Computed values

| formula | space group | theory | largest shear thickness coupling k2 [%] | largest clamped film e31f [C/m²] | largest harvesting figure [GPa] |
|---|---|---|---|---|---|
| Zn₂VO₇P | Cm | r²SCAN | 33.7 | 3.09 | 36.0 |
| BaFe2Se3 | Pmc21 | r2SCAN+rVV10 and PBEsol+U | 0.6 | 0.21 | 0.23 |
| CoCuAs₂O₇ | P1 | r2SCAN+U and HSE06 | 7.3 | 1.01 | 8.2 |
| Sr4OCl6 | P63mc | r2SCAN+rVV10 and r2SCAN | 1.3 | 0.16 | 0.39 |
| Ag3FeF8 | P1 | PBEsol+U | 1.2 | 0.16 | 0.45 |
| BeAg₂SiS₄ | I4̄ | r²SCAN | 5.3 | 0.36 | 1.8 |
| GaMgON | Pca2₁ | r²SCAN | 8.3 | 0.97 | 12.1 |
| RhGaCa₂O₅ | Cmc2₁ | r²SCAN | 13.6 | 1.46 | 15.1 |
| TaInZn₂N₄ | Pmn2₁ | r²SCAN | 3.4 | 0.72 | 4.3 |
| TiV7O12 | P1 | r2SCAN+U and HSE06 | 4.9 | 1.31 | 6.3 |
| SnFeZnF₆ | C2 | r2SCAN+U and HSE06 | 12.4 | 0.46 | 1.2 |
| GaGd₃O₆ | Cmc2₁ | r2SCAN and HSE06 | 1.3 | 0.35 | 0.9 |